Simulation summary

SrSn2 (C2/m) was studied in GGA-PBEsol, where its mean distance between the tin site and the 2 closest atoms equals 2.904 angstrom.
SnBiS (#12) was studied in r2SCAN+rVV10, where its mean distance between the tin site and the 2 closest atoms equals 2.435 angstrom.